When Y diffusion along the coincidence interface of Rh(111) with Al-terminated α-Al2O3(0001) (matched at 3:1 surface cells, rotated by 30°, Al2O3 strained by -2.2% and -2.2%) is calculated with RPBE (remark: the same calculation in r2SCAN missed its lab check; an idealized interface; the cell's two interfaces act on each other across the thin layer), the Em(Y_Rh–V_Rh) along [1̄01] is 2.03 eV and the Em(Y_Rh–V_Rh) along [12̄1] is 2.03 eV.